We ran PBE on GaAl3O6 in Cm (-1% biaxial strain in the (100) plane) and found that its mean atomic volume is 9.9 Å³/atom.